First-principles data

Formula	Symmetry	Method	Mean distance from Zn to its 12 nearest neighbours [Å]
Cu2ZnAu6	P-1	DFT-PBEsol	2.743